| compound | case | method | remark | lower-bound log₁₀ uptake-rate ratio, TiN(100)/Si3N4, at 150 °C | lower-bound log₁₀ uptake-rate ratio, TiN(100)/Si3N4, at 250 °C | lower-bound log₁₀ uptake-rate ratio, TiN(100)/Si3N4, at 350 °C | upper-bound log10 uptake-rate ratio TiN(100)/Si3N4 at 150 °C | upper-bound log10 uptake-rate ratio TiN(100)/Si3N4 at 250 °C | upper-bound log10 uptake-rate ratio TiN(100)/Si3N4 at 350 °C |
|---|---|---|---|---|---|---|---|---|---|
| uncovered TiN(100) vs. amorphous Si3N4 functionalized with NH2 at 4.3/nm² and NH at 4.3/nm² | initial uptake of (1-ethyl-1,4-cyclohexadiene)(ethylbenzene)ruthenium after the inhibitor ethanol (100 Pa; a layer with a one-molecule gap in each cell wherever it stays), precursor at 10 Pa | transition-state theory on rev-vdW-DF2//r²SCAN+rVV10 (no better than guessing on published processes) | this method missed its lab check on sticking probabilities; first steps on ideal surfaces, not a film's selectivity; one patch of a glass that a learned potential made; the limits are for a further step that takes 1 s or no time; the slab has a lower form; this approach missed its lab check on selectivity; uptake on Si3N4 is rough; uptake on TiN(100) may be too low | -33.0 | -26.5 | -22.0 | -26.9 | -22.2 | -19.0 |